Computed values

Within DFT-r2SCAN, Zr4CO (Pnc2) is found to have a rigidity modulus of 77.8 GPa, a Young's modulus of 201 GPa, a Poisson's ratio σ of 0.29, a crystallographic density Dx of 6.61 g cm⁻³, a bulk modulus of elasticity of 161 GPa and a universal elastic anisotropy (AU) of 0.16.
Within DFT-r2SCAN, LaPdPt (Imma, no. 74) is found to have an ε′(633 nm) of -1.2 and an imaginary dielectric function ε2(633 nm) of 23.
Within r2SCAN+U, RbBaNpO4 (I4mm, no. 107) is found to have an electric field gradient Vzz at Rb of -2.70 ×10²¹ V/m², an EFG asymmetry (Rb) of 0.03, a size of the Rb NMR quadrupolar coupling CQ of 8.71 MHz, a Rb NQR frequency ν_NQR (highest line) of 4.35 MHz, an electric field gradient Vzz at Ba of -7.81 ×10²¹ V/m² and an EFG asymmetry (Ba) of 0.02.
Within DFT-r2SCAN, Rb2Li2CeO4 (C2/m, no. 12) is found to have an energy separation ΔE to the next valence band of 0.09 eV.